Simulation summary

1. NiAu3Zn [Cmcm]: r2SCAN mean interband ε2 from 800 to 2500 nm 20
2. Nb2Co3Rh3 [Pmmm]: r2SCAN mean interband ε2 from 800 to 2500 nm 28
3. TiTa2Ir9 [P4/mmm]: r2SCAN mean interband ε2 from 800 to 2500 nm 27
4. Ca2CoRu3B4 [P-4m2]: r2SCAN mean interband ε2 from 800 to 2500 nm 13
5. ScNiPtIn [F-43m]: r2SCAN mean interband ε2 from 800 to 2500 nm 37
6. ScZrZn [I4mm]: r2SCAN mean interband ε2 from 800 to 2500 nm 39
7. HfFeRh4Zn2 [P4/mmm]: r2SCAN mean interband ε2 from 800 to 2500 nm 32
8. ordered Zr0.8Ti0.2Fe [P4/mmm]: r2SCAN mean interband ε2 from 800 to 2500 nm 21
9. LaPdAuSn [P63mc]: r2SCAN mean interband ε2 from 800 to 2500 nm 25
10. Zr2RhPd [Pmc2_1]: r2SCAN mean interband ε2 from 800 to 2500 nm 38
11. HfNiIr2 [P4/mmm]: r2SCAN mean interband ε2 from 800 to 2500 nm 37
12. Sr2Pd6As3 [P-62m]: r2SCAN mean interband ε2 from 800 to 2500 nm 30